Computed values

reaction AlH3(N(CH3)3)* → AlH3* + N(CH3)3* on Mo(110) precovered with 2.9 (CH3)3CN per nm², 1.75 nm² of surface per periodic cell by optB88-vdW//rev-vdW-DF2 (remark: the same calculation in rev-vdW-DF2 missed its lab check on clean surfaces' barriers; it may split as it lands; only an estimate, as no saddle converged) → activation energy from the adsorbed reactant 1.26 eV
reaction Ru(C6H6)(tmm)* → Ru(tmm)* + C6H6* on Ru(0001) precovered with 10.1 H per nm², 1.59 nm² cell, tmm: trimethylenemethane by r2SCAN+rVV10//rev-vdW-DF2 (remark: the same calculation in rev-vdW-DF2 missed its lab check on clean surfaces' barriers; the search may have missed a lower arrangement of the layer; DFT didn't follow the whole path) → activation energy from the adsorbed reactant 1.07 eV
cleavage of H2O2* to 2 OH* on Ir(111) at 1.9 EtCp nm⁻² precoverage, 1.61 nm² of surface per periodic cell by rev-vdW-DF2 (remark: this method missed its lab check on clean surfaces' barriers) → activation energy from the adsorbed reactant 0.02 eV, ETS − E(separately adsorbed products) 2.45 eV
reaction Rh(CH2CHCHCH2)(Cp)* → Rh(Cp)* + CH2CHCHCH2* on Rh(211) precovered with 7.3 CO per nm², 1.78 nm² of surface per periodic cell by RPBE//rev-vdW-DF2 (remark: the saddle has no imaginary mode on a rigid slab; a lower path may have been missed) → activation energy from the adsorbed reactant 0.24 eV, transition-state energy referenced to the vapor-phase reactant 0.26 eV
reaction Ti(CH3CH(CH3)O)4* → Ti(CH3CH(CH3)O)3(CH3C(CH3)O)* + H* on Si/Ti-terminated C54-TiSi2(131) (axes a < b < c) by rev-vdW-DF2 (remark: this method missed its lab check) → activation energy from the adsorbed reactant 1.24 eV, transition-state energy referenced to the vapor-phase reactant -2.49 eV
H transfer to the surface (Nb(CH3)3Cl2* → Nb(CH2)(CH3)2Cl2* + H*) on the Si-terminated NbSi2(10-12) slab with a preadsorbed I layer of 5.2 atoms nm⁻², 1.53 nm² of surface per periodic cell by optB88-vdW//rev-vdW-DF2 (remark: the same calculation in rev-vdW-DF2 missed its lab check on clean surfaces' barriers) → activation energy from the adsorbed reactant 1.39 eV, transition-state energy referenced to the vapor-phase reactant 0.57 eV
SiI2CH3(ads) → SiICH3(ads) + I(ads) on tetragonal MoSi2(110) (Mo/Si termination) by optB88-vdW//rev-vdW-DF2 (remark: the same calculation in rev-vdW-DF2 missed its lab check; further bonds break past the saddle; the top lies below the separated reactants or products) → activation energy from the adsorbed reactant 0.11 eV
reaction Al(CH3)2Cl* → Al(CH3)Cl* + CH3* on Al-terminated RuAl(100) precovered with 1.9 dmbd per nm², 1.61 nm² cell, dmbd: 2,3-dimethylbutadiene by RPBE//rev-vdW-DF2 → activation energy from the adsorbed reactant 0.81 eV, transition-state energy referenced to the vapor-phase reactant 0.78 eV
N(CH3)3(ads) → CH3N(CH2)CH3(ads) + H(ads) on Al-terminated NiAl(100) by RPBE//rev-vdW-DF2 → activation energy from the adsorbed reactant 1.29 eV, transition-state energy referenced to the vapor-phase reactant 0.94 eV